Computed values

| crystal | space group | system | method | remark | result |
|---|---|---|---|---|---|
| rock-salt SnSb | Fm-3m | +1% uniaxial strain along [111] | DFT-PBE | doubtful | mean transverse strain -0.391 % |
| Ge4Sn2S4TeSe | Amm2 | - | PET-OMAD-S (machine-learned potential) | without LO-TO splitting | highest zone-center phonon 219 cm⁻¹ |
| cobalt nickel silicide (Co2Ni3Si10) | R-3m | - | SevenNet-l3i5 (machine-learned potential) | without LO-TO splitting | highest zone-center phonon 407 cm⁻¹ |
| GaAlB2As4 | Pmm2 | - | rev-vdW-DF2 | doubtful | density of states within about 0.2 eV of the Fermi level 0.367 states/eV per atom |